At the PBE0-D3(BJ) level, gaseous Bi(SMe)3 shows a shortest center-to-ligand Bi-S distance of 2.509 angstrom, a longest center-to-ligand Bi-S distance of 2.520 angstrom, an IAO net atomic charge on the central bismuth atom of 0.72 e and a q(Bi) of the central atom from Bader analysis of 1.08 e.